Calculated properties

* cubic BiPb2AlO6 (No. 225): SevenNet-l3i5 (machine-learned potential) min. optical phonon freq. at Γ (imag. as negative) -171.9 cm-1